DFT results

With AM05, we obtain for tetragonal InCuSiS4 (I-4) a formation energy per atom of -0.5 eV per atom.
With PBEsol+D4, we obtain for ceria (CeO2) (Fm-3m) (+1.5% shear deformation between [001] and [110]) a strain energy of 0.569 meV/atom and a σ_shear of 0.935 GPa.
Calculations on Mg2ZnO3 (Immm) with DFT (PBEsol) (remark: without LO-TO splitting) yield a highest optical phonon frequency at Γ of 488 cm⁻¹.
With DFT (r2SCAN), we obtain for Pt4Ge4Te3S (R3) a theoretical band gap Eg of 0.2 eV.